We ran r2SCAN+rVV10 on SnSe2 (I-42d) and found that its density is 4.99 g/cm³, its energy above competing phases is 65 meV/atom and its cohesive energy is 3.31 eV/atom. Experimentally, SnSe2 (P-3m1) has a cohesive energy of 3.03 eV per atom (heats of formation). Experimentally, SnSe2 (trigonal, P-3m1) has a density of 6.01 g/cm³.